short-circuited Ni(001)/PbZr₀.₅Ti₀.₅O₃(001)/Ni(001) capacitor with a tetragonal P4mm film, 16 cation planes thick, ending in (Zr,Ti)O2 below and PbO above, ordered alloy, fcc Ni strained to fit the film, single domain, polarized away from the top interface / LDA on r²SCAN+rVV10 geometries (remark: the same calculation in HSE06 missed its lab check; an interface reacted; carriers spilled into the film in r2SCAN+rVV10, so barriers and fields reflect a pinned band edge, not the interface) / electron barrier (interface that the polarization points away from) 0.94 eV / electron barrier (interface that the polarization points toward) -0.22 eV / hole barrier (interface that the polarization points away from) 1.41 eV / hole barrier (interface that the polarization points toward) 2.57 eV
monoclinic Ga₂O₃, hydrogen interstitial defect complexed with carbon on the oxygen site (Hᵢ–C_O), 3-coordinate O site, mean O–Ga bond length 1.91 Å, spin-only moments 0 μB (charge +1) and 1 μB (charge 0), charge +1 in a higher-lying local minimum / HISS (remark: a lower electronic state was found; one charge is never the lowest (negative U); one vibration describes it poorly; from an extrapolated curve; such barriers missed their lab check, and real ones can be far lower) / classical capture barrier from the configuration-coordinate curves (electron capture at charge +1) 1.15 eV / Marcus capture barrier (electron capture at charge +1) 0.16 eV
orthorhombic Hf₀.₅Zr₀.₅O₂(100) film on an amorphous SiO₂ substrate, Zr atom (bonded to 1 H at 1.90 Å and 6 O at 2.16 to 2.30 Å; bonded to the added H; 1.3 Å into the orthorhombic Hf0.5Zr0.5O2 from the interface) at an O vacancy with added 2 H (charge -2; 0.1 Å into the amorphous SiO2 from the interface) in a stack / r²SCAN ΔSCF on HSE06 geometries (remark: atoms' shifts narrowly missed their lab check; one small model of the interface; the alloy is an ordered stand-in) / core-level Zr 3d binding-energy shift (relative to the same atom without the defect) -2.18 eV
solid Ga2(C6H14NO)2(Me)4 (C6H14NO has SMILES CC(C)N([O-])C(C)C), molecular solid, space group P1̄, 1 formula unit in the primitive cell, assumed isostructural with the aluminum analog / r²SCAN-D4//rev-vdW-DF2 (remark: the same calculation in rev-vdW-DF2 missed its lab check on differences between like compounds; melting and decomposition are ignored; this method overstates metal-organics' vapor pressures, on average over tenfold) / log10 of the vapor pressure in Pa (25 °C) -1.9 / log10 of the vapor pressure in Pa (100 °C) 2.1 / log10 of the vapor pressure in Pa (150 °C) 3.9 / log10 of the vapor pressure in Pa (200 °C) 5.3 / sublimation temperature at a vapor pressure of 1 Torr 374 K
amorphous mixed oxide of indium, gallium and zinc in the atomic proportions 5:1:6, Zn atom (bonded to 5 O; 3.95 Å from the defect) at an O vacancy holding one H (charge -1; as H on metal; the missing O was bonded to 1 In, 1 Ga and 2 Zn; nearest metals Ga at 1.5 Å, Zn at 1.9 Å, In at 2.0 Å, Zn at 2.7 Å and Zn at 2.8 Å) / LAK on r²SCAN geometries (remark: such values missed their lab check; a learned potential made the glass; it may ionize in a larger cell; metals trap two of the electrons, and in HSE06 such forms are almost never as stable as charge +1) / quadrupole coupling C_Q of ⁶⁷Zn 18.9 MHz
H interstitial in amorphous In-Y-O (In:Y = 5:1) / r2SCAN meta-GGA (remark: a learned potential made the glass; not checked against measurements) / standard deviation over sites of the lowest single-hop barrier (charge +1, the proton moves to another O) 0.25 eV
amorphous oxide of In and Ga in the atomic ratio 1:5, O atom (bonded to 2 In and 1 Ga at 1.98 to 2.12 Å), no defects, quench #7 / r2SCAN meta-GGA (remark: such values missed their lab check; a learned potential made the glass) / quadrupole coupling C_Q of ¹⁷O 4.23 MHz / field-gradient asymmetry η 0.49
amorphous oxide of In and Zn in the atomic ratio 1:5, O atom (neighbours Zn at 1.88 Å (which has 4 O), Zn at 1.93 Å (4 O), In at 2.07 Å (5 O); 3.32 Å from the defect) at an O vacancy (charge 0; the missing O was bonded to 3 In; nearest metals In at 1.8 Å, In at 1.9 Å, In at 2.3 Å, Zn at 3.1 Å and Zn at 3.2 Å), broadened by 1 eV, energy scale aligned to the experimental peak of ZnO / LAK with a full core hole on r²SCAN geometries (remark: not checked against measurements; a learned potential made the glass) / peak cross-section of the O K-edge absorption (1st of 5 peaks) 0.44 Mb / peak cross-section of the O K-edge absorption (2nd of 5 peaks) 0.79 Mb / peak cross-section of the O K-edge absorption (3rd of 5 peaks) 0.68 Mb / peak cross-section of the O K-edge absorption (4th of 5 peaks) 0.56 Mb / peak cross-section of the O K-edge absorption (5th of 5 peaks) 0.46 Mb
α-quartz SiO₂(101̄0) with 7.6 vicinal silanols per nm², etch step (*O)3Si(OH) + H2O(g) + H2O(g) → (*O)2Si(OH)2 + *OH + H2O(g) (H2O breaking the Si-O back bond, with a second H2O as the proton's relay), cell area 1.31 nm² / HSE06-D3(BJ)//r²SCAN+rVV10 with a ωB97M-V cluster correction (remark: r2SCAN+rVV10 missed its lab check on barriers; a better way to the gas may need less; a lower path may exist) / overall barrier (largest rise from any state to a later one, desorption included) 3.09 eV
SiH₃N(CH₃)₂* → SiH₂N(CH₃)₂* + H* on tetragonal MoSi₂(112), Si-terminated, 4.0 N(CH₃)₂ nm⁻² precoverage, supercell area of 1.24 nm² / RPBE//rev-vdW-DF2 (remark: the surface itself rearranges; the reactant is unbound in this method, so this means little) / activation barrier from the adsorbed reactant 2.27 eV
a single Pd adatom on Ir(111) / r²SCAN+rVV10 / distance to the nearest Ir atom (at its lowest site) 2.60 Å / height above the clean surface's outermost atom (at its lowest site) 2.07 Å / Bader charge (at its lowest site) 0.06 e / magnitude of its Hirshfeld spin moment (at its lowest site) 0.00 μB / energy in the hcp hollow less that in the fcc hollow 0.056 eV
the first transition state in the aqueous cleavage of the Si-O bond of Si(CH2CH2CF3)(CH3)2-OSiH3 (a cluster model of a silylated oxide or low-k film) by HF, 3 further explicit waters, etchant at 1 mol/L, associative path; at this point: Si-F forms and 2 H transfers / ωB97M-V/SMD//B3LYP-D4 / Si-O Wiberg bond order (bond to the leaving group) 0.49 / intrinsic atomic orbital charge on the central Si 1.53 e / intrinsic atomic orbital charge on the leaving O -1.02 e / Si-F Wiberg bond order (forming bond) 0.29
hydroxylated monoclinic HfO2(-111), with 2.3 terminal OH and 2.3 bridging OH per nm², reaction O-H* + InCl3 → O-InCl2* + HCl (first ligand exchange), 1.31 nm² cell / r²SCAN+rVV10 (remark: not checked against measurements) / adsorption energy before reaction (negative if bound) -2.92 eV / reaction energy (from the separated reactants to the separated products) -0.69 eV / reaction energy (from the separated reactants to the separated products, at the best site found) -0.99 eV / reaction energy (from the separated reactants to the adsorbed products, before desorption) -1.09 eV / desorption energy of the gaseous product 0.40 eV
anosovite-type Ta₃N₅, platinum on the tantalum site (Pt_Ta), 8f Wyckoff site, 6 N neighbours, mean distance 2.09 Å / DD-RSH-CAM (remark: a further charge may be stable; a charge may not be stable) / lowest stable charge -3 e
decomposition of *CCHC to *CHC and *C on O-modified Rh(211) (O adatom coverage 19.7 nm⁻²), supercell area of 1.07 nm² / harmonic transition-state theory on optB88-vdW//rev-vdW-DF2 (remark: the same calculation in rev-vdW-DF2 missed its lab check on clean surfaces' barriers; the surface itself rearranges; the layer rearranges into a higher form than its reference, and a lower one may exist; an adsorbed state may be short-lived; may include a further rebuilding of the surface) / log10 of the backward rate constant in s⁻¹ (300 °C, per site at unit coverages) 0.5
clean Cu(100), ordered monolayer of the phosphonic acid C6H2F5O3P (R-PO(OH)2 → RPO3H* + ½ H2, R = pentafluorophenyl), 2.63 × 10¹⁴ molecules/cm², 1 per cell / r²SCAN+rVV10 on rev-vdW-DF2 geometries (remark: not checked against measurements) / reaction energy per molecule (from the uncoated surface and the gas, negative if favourable) -2.23 eV / work function of the uncoated surface 4.66 eV